First-principles data

| Crystal | Space group | Functional | Compression modulus [GPa] |
|---|---|---|---|
| Na2NdHSiO4 | I4/mcm | r2SCAN | 87 |